Computed values

Compound & Symmetry & Theory & Result \\
\hline
ZrVB$_{3}$ & Cmcm & r2SCAN meta-GGA & Zr-4d N(E$_{F}$) per eV per Zr atom 0.20; V-3d N(E$_{F}$) per eV per V atom 0.64; B-2p N(E$_{F}$) per eV per B atom 0.046 \\
Ni$_{6}$Ga$_{2}$B & Fm$\bar{3}$m & r2SCAN meta-GGA & free-carrier plasma energy without interband screening 3.59 eV; energy of the lowest-lying plasmon 10.06 eV; −ε$_{1}$/ε$_{2}$ at 633 nm 0.60; solar-weighted absorptance of an optically thick sample 38 %; luminous transmittance of a 10 nm thick film 33 %; mean imaginary dielectric constant ε₂ due to interband transitions at wavelengths of 800 to 2500 nm 49 \\
PdSiSe$_{3}$ & C2/m & r²SCAN+rVV10 & ratio of bulk modulus to shear modulus 2.06; speed of longitudinal sound waves 2.87 km s⁻¹; sound velocity v$_{T}$ (shear mode) 1.56 km s⁻¹; average speed of sound 1.74 km s⁻¹; Debye temp. 180 K; minimum lattice contribution to the thermal conductivity 0.40 W/(m K) \\
Ca2NiGa3 & P63/mmc & r2SCAN meta-GGA & atomic volume 18.6 Å³ per atom \\